DFT results

Q: What does SCAN give for lanthanum diselenide (100) (Immm, #71) (8.6 Å film)?
A: The ionisation energy is 4.89 eV.

Task: estimate the HSE06+D3(BJ) result for a sheet of CuAsSe2 (Pnma) (1 layer).
Answer: calculated minimum direct band gap 0.502 eV

Q: What does revTPSS give for W2Si (I4/mcm)?
A: The N(E) within ~0.4 eV of E_F is 0.586 states/eV per atom.

Q: What does HSE give for the (110) surface of Mg2Pd4Sn3 (C2/m) (7.8 Å film)?
A: The N(E) within ~0.2 eV of E_F is 0.333 states/eV per atom.